Calculations on Ag4O3 (silver oxide) in C2/m, no. 12 with DFT (r2SCAN) yield a formation energy of -0.13 eV atom⁻¹.

Calculations on alpha-LiAlO2 with hybrid DFT (HSE06) yield a theoretical band-gap energy of 8.42 eV.

Calculations on the Zr-Rh-Sn-Bi compound Zr3Rh3Sn2Bi in Imm2, no. 44 with DFT (r2SCAN) yield a ρ_calc of 8.85 g/cm3, a decomposition energy (negative if stable) of 31 meV/atom, a cohesive energy (E_coh) of 5.50 eV atom⁻¹ and a total DOS at the Fermi energy of 1.21 per eV per atom.

Calculations on CoSeS in P213 with DFT (PBE) yield a K_0 of 111 GPa.

With r2SCAN+rVV10, we obtain for Na2H2S3O10F2 in C2 a theoretical smallest direct gap of 6.40 eV.

With r2SCAN linear response, mean field, we obtain for KLaRu2O6 (potassium lanthanum ruthenium oxide) in R32, no. 155 (transition: Curie) a Curie temperature T_C in the mean-field approximation (linear-response method) of 736 K.

With DFT (r2SCAN), we obtain for LaYSi2 (lanthanum yttrium silicide) in I41md, no. 109 a formation energy of -0.76 eV atom⁻¹.

With DFT (r2SCAN), we obtain for Gd2Pd5S8 (gadolinium palladium sulfide) in P-4m2, no. 115 a mean atomic volume of 19.6 Å³ per atom.

With r2SCAN+rVV10, we obtain for CoMnSe2 (cobalt manganese selenide) in I-42d, no. 122 a maximum local magnetic moment of 4.17 Bohr magnetons, a magnetisation μ_0M of 0.26 T and an energy gain of the FM state over the most stable alternative spin configuration of -212 meV per magnetic atom.

With r2SCAN+U+rVV10, we obtain for MnBr2 (manganese bromide) in Cmcm, no. 63 a magnetic moment per atom of 0.00 μ_B/atom.

Calculations on LuTa3B6 (lutetium tantalum boride) in Amm2, no. 38 with DFT (PBE) yield a ρ_calc of 12.39 g/cm3, a decomposition energy (negative if stable) of -28 meV/atom, a cohesive energy (E_coh) of 7.38 eV atom⁻¹ and a total DOS at the Fermi energy of 0.13 per eV per atom.

Calculations on LiTbTe2 (lithium terbium telluride) in P3m1, no. 156 with DFT (PBE) yield a mean atomic volume of 31.9 Å³ per atom.